Computed values

1. ScGaN2 (R-3m), +1.6% uniaxial strain along [11-20]: optB86b-vdW volume per atom 10.5 Å³/atom